First-principles data

Within r²SCAN, Sr3AgGa2 (Cmmm) is found to have a L* (CIELAB colour) of 80, an a* value of 4, a yellowness (b*) of 5 and a chroma in the CIE L*a*b* colour space of 7. Within r²SCAN, HgCo2Gd2 (#65) is found to have a L* (CIELAB colour) of 77, an a* value of -1, a yellowness (b*) of 4 and a chroma in the CIE L*a*b* colour space of 4.